According to HSE06 with spin–orbit coupling, n-type carriers in MgSnAsP (I212121, No. 24) has a highest power factor over relaxation time (with a coefficient of at least 100 microvolt per K, 300 K) of 1.4 ×10¹⁰ W/(m K² s).